Simulation summary

r2SCAN+rVV10 run on cluster of 5 Pd atoms on the bare GaAs(110) surface (remark: this method missed its lab check; reactions weren't searched for, so a lower one may exist) finished: relative energy of the surface-bond-cleaving geometry versus the lowest-lying intact geometry = -0.78 eV